DFT results

We ran HSE06 on Hf1 Lu1 O6 Ta1 (space group P2_12_12_1) and found that its net magnetic moment μ is 0.0 Bohr magnetons per atom.

When Al7IrW12O48 (space group P1) is calculated with HSE06, the calculated smallest direct gap is 1.70 eV.